Simulation summary

rhombohedral KZn2BO3Cl2 in R32, +1.5% (0001) biaxial strain
functional: r2SCAN
remark: without LO-TO splitting
maximum zone-center phonon frequency (no LO-TO splitting): 1243 cm⁻¹

hexagonal Ti4AsInN2 in P-6m2
functional: r2SCAN
average volume per atom: 13.6 Å3/atom

Ba2SiO4 in Fddd
functional: r2SCAN
static k value: 10.3

monoclinic Si5Ge in P2_1
functional: PBEsol
average volume per atom: 18.2 Å3/atom

trigonal Zr2RuVN4 in P3m1
functional: PBEsol
remark: without LO-TO splitting
maximum zone-center phonon frequency (no LO-TO splitting): 647 cm⁻¹

orthorhombic Pd2LiCd5 in Cmmm
functional: r2SCAN
N(E) within ~0.2 eV of EF: 0.317 states/eV per atom

tetragonal NaGaVO4 in I-4
functional: MACE-MPA-0 (machine-learned potential)
bulk modulus B: 43 GPa

cubic ScAgCuZn in F-43m
functional: HSE06
formation energy: -0.22 eV atom⁻¹

tetragonal BaVO2H in P4/mmm
functional: SOGGA
average volume per atom: 12.0 Å3/atom

tetragonal LaCo2Ge2 in I4/mmm, in the LaAu2Ge2 lattice
functional: PBEsol
N(E) within ~0.2 eV of EF: 0.780 states/eV per atom
spin polarisation near the Fermi level: 15.69 %
maximum site-projected spin moment: 0.834 Bohr magnetons
intraband plasma frequency ωp (isotropic average): 3.615 eV
bare in-plane plasma frequency ωp,ab: 3.515 eV
c-axis Drude plasma frequency: 3.806 eV

TiAu2In in Fm-3m
functional: r2SCAN
formation energy: -0.34 eV atom⁻¹

tetragonal Ba2SnBi in P4/mmm
functional: r2SCAN
N(E) within ~0.4 eV of EF: 0.494 states/eV per atom
highest Γ-point phonon frequency of the simulation cell: 118.9 cm⁻¹